Simulation summary

According to transition-state theory on r2SCAN+rVV10 (no better than guessing on published processes), the initial uptake of tetrakis(ethylmethylamido)hafnium after the inhibitor acetic acid (100 Pa; a layer with a one-molecule gap in each cell wherever it stays) on bare Cu(111) vs. a-SiO2 (4.1 OH/nm²) (10 Pa precursor partial pressure) (remark: this method missed its lab check on sticking probabilities; first steps on ideal surfaces, not a film's selectivity; one patch of a glass that a learned potential made; the slab has a lower form; this approach missed its lab check on selectivity; uptake on Cu(111) is rough; uptake on SiO2 is rough) has a log10 of the relative uptake rate on Cu(111) versus SiO2 at 150 °C of -11.7 and a log10 of the relative uptake rate on Cu(111) versus SiO2 at 250 °C of -8.8.